crystal & symmetry & system & theory & remark & surface energy γ [J/m²] \\
\hline
Mo2Co3Si & P63/mmc & (10-11) surface, no spin & PBEsol & - & 3.20 \\
cobalt triphosphide skutterudite & - & (110)-oriented surface, treated as non-magnetic & r²SCAN & - & 1.69 \\
chromium(III) oxychloride & Pmmn & (001)-oriented surface & r²SCAN+rVV10 & - & 0.13 \\
SrSn2P2 & R-3m & (0001)-oriented surface & r²SCAN+rVV10 & - & 0.33 \\
Cr5Al2C3 & R-3m & (01-18)-oriented surface & r²SCAN & - & 1.86 \\
YbAu3 & Pmmn & (100)-oriented surface & PBEsol & - & 0.95 \\
NaGe3Te4 & Cmmm & (221)-oriented surface & r²SCAN+rVV10 & - & 0.34 \\
Sb3Te2 & P-3m1 & (0001)-oriented surface & PBEsol & - & 0.17 \\
Sc6Mg2C & Fm-3m & (110)-oriented surface & r²SCAN+rVV10 & - & 1.50 \\
BaNbS3 & P63/mmc & (11-20)-oriented surface & PBEsol & - & 0.33 \\
Sc7As2Te2 & Imm2 & (011)-oriented surface & r²SCAN & - & 0.95 \\
Ag3SnTe4 & I-42m & (101)-oriented surface & r²SCAN+rVV10 & perhaps lowered by a distortion & 0.37 \\
HgBiSb & P3m1 & (0001)-oriented surface & r²SCAN+rVV10 & - & 0.43 \\
Mg2Co5B4 & Fmmm & (130)-oriented surface & r²SCAN & - & 2.18 \\
Ta5Ge3 & I4/mcm & (101)-oriented surface & r²SCAN & - & 2.34 \\
LuMoO4 & C2/c & (010)-oriented surface & r²SCAN & - & 0.84 \\